compound; space group; system; theory; remark; surface energy [J/m2]
CaGa; Cmcm; (100) face, slab thickness = 5.9 Å; PBE; doubtful: it includes the strain energy of another functional's geometry; 0.7